Simulation summary

Formula	Case	Theory	Remark	Leading-edge position of the O K-edge XAS at σ_abs = 0.25 Mb [eV]	Centroid energy of the O K-edge absorption spectrum between 528 and 548 eV [eV]	O K-edge XAS peak position (1st of 3 peaks) [eV]	Absorption peak position E_peak at the O K edge (peak 2 of 3) [eV]	O K-edge absorption peak energy (3rd of 3 peaks) [eV]
InGaZnO4 (amorphous)	O atom (neighbours Ga at 1.86 Å (which has 5 O), Zn at 2.13 Å (5 O), In at 2.23 Å (6 O), In at 2.34 Å (6 O)), defect-free, melt-quenched sample 6, broadened by 1 eV, energy scale aligned to the experimental peak of ZnO	r2SCAN with a full core hole	such values missed their lab check; a learned potential made the glass	532.03	538.55	534.2	540.3	544.7